DFT results

HfPd<sub>2</sub>Au<sub>4</sub> (C2/m, #12); r²SCAN; volume-normalized absorption cross section of a small nanosphere in water (400–700 nm) 14 μm²/μm³; volume-normalized absorption cross section of a small nanosphere in water (700–1350 nm) 5.2 μm²/μm³
Ba<sub>2</sub>Cu<sub>2</sub>Al<sub>3</sub> (C2/m, #12); r²SCAN; volume-normalized absorption cross section of a small nanosphere in water (400–700 nm) 18 μm²/μm³; volume-normalized absorption cross section of a small nanosphere in water (700–1350 nm) 6.8 μm²/μm³
CaCu<sub>5</sub>In (I-4m2, #119); r²SCAN; volume-normalized absorption cross section of a small nanosphere in water (400–700 nm) 26 μm²/μm³; volume-normalized absorption cross section of a small nanosphere in water (700–1350 nm) 2.8 μm²/μm³
Sc<sub>5</sub>Ni<sub>2</sub>Pd (I4/mcm, #140); r²SCAN; volume-normalized absorption cross section of a small nanosphere in water (400–700 nm) 19 μm²/μm³; volume-normalized absorption cross section of a small nanosphere in water (700–1350 nm) 5.4 μm²/μm³
Ti<sub>2</sub>Pd<sub>3</sub>Au<sub>2</sub> (C2/m, #12); r²SCAN; volume-normalized absorption cross section of a small nanosphere in water (400–700 nm) 10 μm²/μm³; volume-normalized absorption cross section of a small nanosphere in water (700–1350 nm) 4.4 μm²/μm³
CuFeO (P4/nmm, #129); r²SCAN; volume-normalized absorption cross section of a small nanosphere in water (400–700 nm) 20 μm²/μm³; volume-normalized absorption cross section of a small nanosphere in water (700–1350 nm) 5.4 μm²/μm³
SrScGe (P4/nmm, #129); r²SCAN; volume-normalized absorption cross section of a small nanosphere in water (400–700 nm) 14 μm²/μm³; volume-normalized absorption cross section of a small nanosphere in water (700–1350 nm) 3.6 μm²/μm³
Ca<sub>3</sub>Ga<sub>4</sub>Ge<sub>4</sub> (Immm, #71); r²SCAN; volume-normalized absorption cross section of a small nanosphere in water (400–700 nm) 12 μm²/μm³; volume-normalized absorption cross section of a small nanosphere in water (700–1350 nm) 3.9 μm²/μm³
La2Y2Au3 (I213); r²SCAN; volume-normalized absorption cross section of a small nanosphere in water (400–700 nm) 32 μm²/μm³; volume-normalized absorption cross section of a small nanosphere in water (700–1350 nm) 4.5 μm²/μm³
HfZrTiPd4P4 (Pm); r²SCAN; volume-normalized absorption cross section of a small nanosphere in water (400–700 nm) 13 μm²/μm³; volume-normalized absorption cross section of a small nanosphere in water (700–1350 nm) 3.7 μm²/μm³
Sc<sub>6</sub>Mg<sub>2</sub>CO (Fm-3m, #225); r²SCAN; volume-normalized absorption cross section of a small nanosphere in water (400–700 nm) 16 μm²/μm³; volume-normalized absorption cross section of a small nanosphere in water (700–1350 nm) 5.6 μm²/μm³
Sr<sub>3</sub>In<sub>4</sub>Pb (Cmcm, #63); r²SCAN; volume-normalized absorption cross section of a small nanosphere in water (400–700 nm) 12 μm²/μm³; volume-normalized absorption cross section of a small nanosphere in water (700–1350 nm) 3.6 μm²/μm³
BiNi<sub>2</sub>Te<sub>3</sub> (C2/m, #12); r²SCAN+rVV10; volume-normalized absorption cross section of a small nanosphere in water (400–700 nm) 18 μm²/μm³; volume-normalized absorption cross section of a small nanosphere in water (700–1350 nm) 4.4 μm²/μm³
BaCu<sub>2</sub>Zn (Pmmn, #59); r²SCAN; volume-normalized absorption cross section of a small nanosphere in water (400–700 nm) 33 μm²/μm³; volume-normalized absorption cross section of a small nanosphere in water (700–1350 nm) 4.5 μm²/μm³
Pd<sub>3</sub>Zn<sub>8</sub> (C2/m, #12); r²SCAN; volume-normalized absorption cross section of a small nanosphere in water (400–700 nm) 20 μm²/μm³; volume-normalized absorption cross section of a small nanosphere in water (700–1350 nm) 3.6 μm²/μm³
La<sub>2</sub>MgGaN (P4/mmm, #123); r²SCAN; volume-normalized absorption cross section of a small nanosphere in water (400–700 nm) 20 μm²/μm³; volume-normalized absorption cross section of a small nanosphere in water (700–1350 nm) 5.7 μm²/μm³